According to r2SCAN+rVV10, Ag2Bi4Te7 (R-3m, #166) has an E_f of -0.2 eV per atom.
At the r2SCAN meta-GGA level, RbAg3Sb2 (C2/m) shows an E_f of -0.2 eV per atom.
According to r2SCAN+rVV10, Sr2GaTaO6 (I4/m, #87) has an E_f of -3.1 eV per atom.
At the r2SCAN meta-GGA level, Ba24Zr5MoO36 (P-3, #147) shows an E_f of -3.0 eV per atom.
At the r2SCAN meta-GGA level, Zr7Pd16Ga8Bi (Fm-3m) shows an E_f of -0.7 eV per atom.
According to r2SCAN meta-GGA, SmCu2Ga2 (P4/nmm, #129) has an E_f of -0.5 eV per atom.
At the r2SCAN+rVV10 level, Pd2BiSe (P-6m2, #187) shows an E_f of -0.3 eV per atom.
At the HSE06 hybrid DFT level, Zr8O2N3 (C2/m, #12) shows an E_f of -1.7 eV per atom.
According to r2SCAN+U, Sr16V7SiO32 (P-1, #2) has an E_f of -3.0 eV per atom.
According to r2SCAN+U, Ca16MnV15O48 (P-1) has an E_f of -2.9 eV per atom.
According to r2SCANh, Sn2Te3 (R-3m, #166) has an E_f of -0.2 eV per atom.
At the r2SCAN+rVV10 level, Hf2Al3 (Fdd2) shows an E_f of -0.5 eV per atom.